DFT results

r²SCAN gives tetragonal La₂Ir₄GaSi₃ (space group P-4m2, no. 115) a shear elastic modulus of 59.2 GPa, a tensile modulus of 159 GPa, a Poisson coefficient of 0.35, a theoretical density of 11.2 g cm⁻³, a bulk modulus (K) of 172 GPa and an elastic anisotropy (universal index) of 0.27. r²SCAN predicts that tetragonal Ru₅Pt₄ (space group I4/mmm, no. 139) has a DOS(EF) of 0.85 per eV per atom.